{"compound": "Na₃Co(NO₂)₆", "space_group": "R3̄, No. 148", "method": "r²SCAN+U", "field gradient Vzz (Co) [×10²¹ V/m²]": 1.36, "field gradient's asymmetry (Co)": 0.00, "quadrupole coupling size (Co) [MHz]": 13.8, "highest NQR line (Co) [MHz]": 2.96, "field gradient Vzz (N) [×10²¹ V/m²]": -7.56, "field gradient's asymmetry (N)": 0.20}
{"compound": "Ba₂InAsSe₅", "space_group": "Cmc2₁, No. 36", "method": "r²SCAN+rVV10", "hole mass (along a) [m_e]": 0.44, "hole mass (along c) [m_e]": 0.63}
{"compound": "Fr₂GeB₄O₉", "space_group": "C2, No. 5", "method": "r2SCAN meta-GGA", "calculated least direct gap [eV]": 4.73, "calculated band gap with spin-orbit coupling [eV]": 4.72, "calculated least direct gap with spin-orbit coupling [eV]": 4.73}
{"compound": "NaNb2O4(PO4)", "space_group": "P212121", "method": "r2SCAN meta-GGA", "distance to the next valence band [eV]": 0.00}